DFT results

compound & system & functional & remark & electron-impact ionization rate coefficient (Maxwellian electrons, kT = 2 eV) [m³/s] & electron-impact ionization rate coefficient (Maxwellian electrons, kT = 3 eV) [m³/s] & electron-impact ionization rate coefficient (Maxwellian electrons, kT = 5 eV) [m³/s] & electron-impact ionization rate coefficient (Maxwellian electrons, kT = 10 eV) [m³/s] \\
\hline
gaseous CoCl2(OH2) & name: aquadichlorocobalt & binary-encounter-Bethe (BEB) theory on Hartree-Fock orbitals with an ωB97M-V threshold & not checked against measurements; Hartree-Fock's electronic state may differ from DFT's & 3e-16 & 2.5e-15 & 1.6e-14 & 8.3e-14 \\
gaseous Mo(O)H2 & name: dihydridooxomolybdenum & binary-encounter-Bethe (BEB) theory on Hartree-Fock orbitals with an ωB97M-V threshold & not checked against measurements; Hartree-Fock's electronic state may differ from DFT's & 1.6e-16 & 1.3e-15 & 8.9e-15 & 4.6e-14 \\